r²SCAN+U gives Ba2CaRhV2F14 [#15] a density of 4.66 g/cm³ and an energy above competing phases of 56 meV/atom.
r²SCAN predicts that ZnIn2SnO6 [R3] has a lattice thermal conductivity along a at 300 K by the Boltzmann equation in r2SCAN of 7.14 W/(m K), a lattice thermal conductivity along b at 300 K by the Boltzmann equation in r2SCAN of 7.14 W/(m K), a lattice thermal conductivity along c at 300 K by the Boltzmann equation in r2SCAN of 6.73 W/(m K), a free path beyond which half of the heat is carried at 300 K by the Boltzmann equation in r2SCAN of 59.0 nm, a mean lattice thermal conductivity with one isotope of each element at 300 K by the Boltzmann equation in r2SCAN of 7.05 W/(m K) and a share of the heat-carrying phonons' scattering that is by four-phonon collisions at 300 K by the Boltzmann equation in r2SCAN of 7.9 %.